First-principles data

Task: estimate the r²SCAN+rVV10 result for the 8-formula-unit KTaO3 perovskite supercell with 2 Na substituted for K (single quasirandom configuration, fully relaxed at zero pressure) (remark: not checked against measurements).
Answer: energy relative to 0.75 perovskite KTaO3 + 0.25 perovskite NaTaO3 42.2 meV per formula unit